Calculated properties

DFT-PBEsol run on trigonal SrCu2PbSb2 [P-3m1, trigonal] finished: enthalpy of formation = -0.31 eV atom⁻¹
MACE-MPA-0 (machine-learned potential) run on tetragonal CsIn2P [I41/amd, tetragonal] finished: enthalpy of formation = 0.31 eV atom⁻¹
DFT-HSE06 run on cubic strontium nitride fluoride [Fd-3m, cubic] finished: enthalpy of formation = -1.91 eV atom⁻¹
DFT-HSE06 run on cubic Ba2RuCdO6 [Fm-3m, cubic] finished: enthalpy of formation = -1.72 eV atom⁻¹